DFT results

At the harmonic transition-state theory on RPBE//rev-vdW-DF2 level, the reaction SiH2Cl* → SiH2* + Cl* on Si-terminated tetragonal WSi2(112) shows a log10 of the forward rate constant in s⁻¹ (200 °C) of 5.5, a log10 of the forward rate constant in s⁻¹ (300 °C) of 6.7, a log10 of the forward rate constant in s⁻¹ (400 °C) of 7.5 and a log10 of the backward rate constant in s⁻¹ (300 °C, per site at unit coverages) of 3.6.

According to r2SCAN+rVV10//rev-vdW-DF2, adsorbed SiCl2I2 on Si-terminated tetragonal MoSi2(112) (remark: the same calculation in rev-vdW-DF2 missed its lab check on binding energies; an adsorbate has partly split) has a harmonic free energy of adsorption at 10 Pa (200 °C) of 0.49 eV, a harmonic free energy of adsorption at 10 Pa (300 °C) of 0.74 eV and a harmonic free energy of adsorption at 10 Pa (400 °C) of 0.98 eV.

At the ωB97M-V//PBE0-D3(BJ) level, the gas-phase reaction CuCl2 → CuCl + Cl shows a bond dissociation enthalpy at 298 K of 247.3 kJ/mol, a Gibbs energy of reaction at 298 K and 1 bar of 211 kJ/mol, a Gibbs energy of reaction at 500 K and 1 bar of 186 kJ/mol and a Gibbs energy of reaction at 700 K and 1 bar of 161 kJ/mol.

At the r2SCAN+rVV10 level, O-deficient, Bi-doped monoclinic ZrO2 (P21/c), 18.8% of cation sites holding Bi and 4.69% of O sites empty for charge neutrality (cell and ions relaxed to zero stress, single Zr26Bi6O61 SQS cell) (remark: not checked against measurements; a more distorted form of the stress-free polar phase is lower) shows an energy relative to the polar Pca21 phase of 16.2 meV per formula unit.

According to DFT-r2SCAN, polar orthorhombic (Pca21) Hf0.5Zr0.5O2 with Y on 6.25% of the cation sites and Ta on 6.25% of the cation sites ((001) film at -2% biaxial strain, one quasi-random Hf14Zr14Y2Ta2O64 cell, single domain, axis 1 the long one and 3 along the polarization as counted from fluorite) (remark: not checked against measurements) has a piezoelectric constant d33,f of a clamped film (along its normal) of -1.79 pm/V.

According to r2SCAN ΔSCF on r2SCAN+rVV10 geometries, a Cl atom (in Cl3Ta; bonded to Ta, and to Mo of the surface) of reacted TaCl5 (split into Cl3Ta (on Mo) and 2 × Cl (on Mo)) on bare Mo(110) (coverage 0.89 per nm²) (remark: not checked against measurements; other products may be lower) has a core-level Cl 2p3/2 binding-energy shift (relative to Cl bonded to Ta in gaseous TaCl5, the mean over its unlike such atoms, after adding the adsorbate-free surface's work function) of -1.98 eV, an initial-state part of the Cl 2p3/2 shift (relative to Cl bonded to Ta in gaseous TaCl5, the mean over its unlike such atoms, after adding the adsorbate-free surface's work function) of 0.41 eV and a final-state (screening) part of the Cl 2p3/2 shift (relative to Cl bonded to Ta in gaseous TaCl5, the mean over its unlike such atoms, after adding the adsorbate-free surface's work function) of -2.39 eV.

At the r2SCAN+rVV10 level, Cr_1 on Ir(111) (remark: this method missed its lab check on barriers) shows a hopping diffusion barrier in the easiest direction of 0.170 eV.

According to r2SCAN+rVV10//rev-vdW-DF2, adsorbed CH3N on Al/Ir-terminated IrAl(110) (remark: the same calculation in rev-vdW-DF2 missed its lab check) has a formation energy (against CH4(g), NH3(g) and H2(g)) of 0.79 eV.

At the PBE0-D3(BJ)//ωB97X-D3(BJ) level, the gas-phase dissociative electron attachment e⁻ + GaMe(OH) → Ga(OH) + CH3⁻ (remark: not checked against measurements) shows a thermochemical threshold energy at 0 K of 1.03 eV.

At the r2SCAN+rVV10//rev-vdW-DF2 level, the dissociation of BOC(CH3)(CHC(CH3)(O))* into acac* and B* on Co(0001) (acac: acetylacetonate) (remark: the same calculation in rev-vdW-DF2 missed its lab check; only an estimate, as no saddle converged) shows an activation barrier from the adsorbed reactant of 2.01 eV.

At the rev-vdW-DF2//PBE0-D3(BJ) level, the gas-phase reaction Al(C2H5)2Cl → Al(C2H5)2 + Cl (remark: not checked against measurements) shows a reaction enthalpy at 298 K of 493.6 kJ/mol.

According to a collision-limit estimate on ωB97M-V//PBE0-D3(BJ), the gas-phase reaction Cu(nacnac)(PF3) → Cu(nacnac) + PF3 (nacnac: N,N'-dimethyl-2,4-pentanediiminato) (remark: not checked against measurements) has a log10 of an upper bound on the high-pressure rate constant in s⁻¹ (200 °C) of 5.6, a log10 of an upper bound on the high-pressure rate constant in s⁻¹ (300 °C) of 7.8 and a log10 of an upper bound on the high-pressure rate constant in s⁻¹ (400 °C) of 9.4.

At the CCSD(T)//ωB97X-D3(BJ) level, the gas-phase DEA reaction YHCl2 + e⁻ → YCl2 + H⁻ (remark: not checked against measurements) shows a thermochemical threshold energy at 0 K of 2.30 eV.

According to harmonic transition-state theory on RPBE//rev-vdW-DF2, the reaction Rh(EtCp)(cod)* + H* → Rh(cod)* + EtCpH* on Rh(211) (EtCpH: 1-ethylcyclopentadiene, cod: 1,5-cyclooctadiene) (remark: the barrier may be far too high, as the path may not begin at the reactant's lowest pose; only an estimate, as no saddle converged) has a log10 of the forward rate constant in s⁻¹ (200 °C, per site at unit coverages) of 2.5, a log10 of the forward rate constant in s⁻¹ (300 °C, per site at unit coverages) of 4.6, a log10 of the forward rate constant in s⁻¹ (400 °C, per site at unit coverages) of 6.2 and a log10 of the backward rate constant in s⁻¹ (300 °C, per site at unit coverages) of -13.6.

According to ωB97X-D3(BJ), gaseous MoO(NMe2)2⁻ (doublet, anion of: bis(dimethylamido)oxomolybdenum) has a zero-point energy of 4.475 eV.

At the PBE0-D3(BJ)//ωB97X-D3(BJ) level, the gas-phase dissociation HfCp(NMe2)2 → Hf(NMe2)2 + Cp (remark: not checked against measurements) shows a bond dissociation energy at 0 K of 4.24 eV.

According to DFT-HSE06, Ca at the In position (Ca_In) in bixbyite In2O3 (most stable configuration of each charge state) (remark: not checked against measurements) has a lowest principal value of the elastic dipole (positive if it expands the crystal) (charge -1, Fermi level at the valence band top) of 5.0 eV, a middle principal value of the elastic dipole (positive if it expands the crystal) (charge -1, Fermi level at the valence band top) of 6.5 eV and a highest principal value of the elastic dipole (positive if it expands the crystal) (charge -1, Fermi level at the valence band top) of 6.5 eV.

At the DFT-PBEsol level, Si occupying Ti sites at the (113) twin plane in C54 TiSi2 (1.4 solute atoms per nm², with a the shortest axis and c the longest) (remark: not checked against measurements) shows a segregation energy from the same sort of site in bulk TiSi2 (negative if bound) (most stable site) of -2.15 eV.

At the r2SCAN on r2SCAN+rVV10 geometries level, one Xe atom in amorphous hydrogenated silicon carbide (a-SiC:H) containing 42 at.% hydrogen (Si40C44H60 model) (remark: not checked against measurements; the glass is a bond-switching model; in some cells the top is approximate, as no saddle converged) shows a barrier to permeation (highest point of the easiest path through the glass, relative to the free gas, median over 5 cells) of 4.07 eV and a barrier to diffusion (highest point of the easiest path through the glass, relative to the lowest site, median over 5 cells) of 3.29 eV.

According to DFT-PBEsol, a substitutional Te dopant (Te_C) in cubic C (space group #227) (charge state +2) (remark: from a small supercell, whose images affect the defect strongly) has a distance from Te to C (the 4 nearest C) of 1.87 Å and a stretching force constant between Te and C (the 4 nearest C) of 33.4 eV/Å².

According to optB88-vdW//rev-vdW-DF2, the reaction Ru(acac)2(CO)2(g) + 3/2 SiH3Cl(g) → RuSi(s) + 4/5 CH2CCCCH2(g) + 1/2 SiHCl3(g) + 2 CH3CHO(g) + 4 CO(g) + 17/5 H2(g) (acac: acetylacetonate) (remark: this method missed its lab check, putting depositions too far uphill) has an electronic reaction energy of 7.72 eV, a reaction free energy with each gas at 1 bar (200 °C) of 0.97 eV, a reaction free energy with each gas at 1 bar (300 °C) of -0.25 eV and a reaction free energy with each gas at 1 bar (400 °C) of -1.46 eV.

At the ωB97M-V//r2SCAN+rVV10 level, Si(OEt)4 adsorbed on Ge(100)-(2×1), with one H on each dimer atom (adsorbed without dissociation, 0.78/nm²) (remark: not checked against measurements) shows an adsorption energy (negative if bound) of -0.68 eV.

According to r2SCAN on HSE06 geometries, a Zr monovacancy (V_Zr) in zircon-type ZrSiO4 (charge +1, spin 1/2, about C1 symmetry, nucleus: O with 1 Si at 1.63 Å and 2 Zr at 2.11 to 2.32 Å, 2.77 Å from the atom with the most spin) (remark: the state is in doubt; the sign means little, as η is near 1) has a quadrupole coupling eQVzz/h of ¹⁷O of 2.60 MHz.

At the HSE06 ΔSCF on r2SCAN+rVV10 geometries level, an O atom (in a molecule with no bond to the surface; bonded to C and Si; one of 4 alike) of intact adsorbed Si(OEt)4 on a-SiO2 (4.1 Si-CH3/nm²) (surface coverage 0.69 nm⁻²) (remark: not checked against measurements; one small patch, and a learned potential made the glass) shows a core-level O 1s binding-energy shift (relative to O bonded to C and Si in gaseous Si(OEt)4) of -0.81 eV.

At the PW6B95-D3(BJ)//ωB97X-D3(BJ) level, the exchange reaction AlF3(g) + Al(CH3)2Cl(g) → AlClF2(g) + Al(CH3)2F(g) (remark: not checked against measurements) shows a reaction enthalpy at 298 K of -0.5 kJ/mol.

At the optB88-vdW on rev-vdW-DF2 geometries level, an ordered monolayer of the amine C12H27N (R-NH2 → RNH2*, R = dodecyl) on unmodified HfO2(001) in the monoclinic phase (Γ = 3.79 molecules nm⁻², 1/cell) (remark: this kind of calculation missed its lab check; such changes were mostly too negative) shows a change in work function on coating (the step in the vacuum level, with no band bending) of -2.49 eV.

According to ωB97M-V/SMD//B3LYP-D4 with 12 explicit outer waters, aqueous-phase [NbOF(OH)2(H2O)2] (singlet octahedral complex) has a total intrinsic atomic orbital charge on the outer waters of 0.19 e.

At the DFT-r2SCAN level, a Ga atom (bonded to 4 O; 2.44 Å from the defect) at an O vacancy holding one H (charge -1; as H on metal; the missing O was bonded to 2 In and 2 Ga; nearest metals In at 1.5 Å, Zn at 1.7 Å, In at 2.3 Å, Ga at 2.8 Å and Ga at 3.7 Å) in amorphous 4:2:3 indium-gallium-zinc oxide (remark: not checked against measurements; a learned potential made the glass; metals trap two of the electrons, and in HSE06 such forms are almost never as stable as charge +1; without the cell's charged background, about 0.2 eV higher per unit of positive charge; with the core hole its sign may differ) shows an initial-state Ga 1s binding-energy shift (relative to its element's mean in the defect-free film) of 0.14 eV and an initial-state Ga 1s binding-energy shift (relative to the same atom without the defect) of 0.01 eV.

According to DFT-PBEsol, cation–anion co-doped tetragonal ZrO2 (P42/nmc) with Al on 12.5% of cation sites and F on 6.25% of anion sites (cell and ions relaxed to zero stress, single Zr28Al4O60F4 SQS cell) (remark: not checked against measurements) has a shortest edge of the pseudocubic cell of 5.028 Å, a middle edge of the pseudocubic cell of 5.060 Å and a longest edge of the pseudocubic cell of 5.201 Å.

According to a collision-limit estimate on CCSD(T)//PBE0-D3(BJ) with Lindemann falloff, the gas-phase reaction MoOI2 → MoI2 + O (remark: not checked against measurements) has a log10 of an upper bound on the rate constant in s⁻¹ (300 °C, in 100 Pa of N2) of -44.0.

At the harmonic transition-state theory on rev-vdW-DF2 level, surface decomposition of SiHCl* to SiCl* + H* on the Si termination of Mo3Si(110) (remark: this method missed its lab check on barriers) shows a log10 of the forward rate constant in s⁻¹ (200 °C) of 10.8, a log10 of the forward rate constant in s⁻¹ (300 °C) of 11.3 and a log10 of the forward rate constant in s⁻¹ (400 °C) of 11.6.

At the LC-ωPBE-D3(BJ)/SMD//B3LYP-D4 level, the aqueous reaction with reactants H2O2 and Si2H6 and products H2O and SiH2(OH)(SiH3) (in pure water, 1 M undissociated molecules, continuum solvation only) (remark: checked against only a few measurements) shows a Gibbs energy of reaction at 25 °C of -406.6 kJ/mol.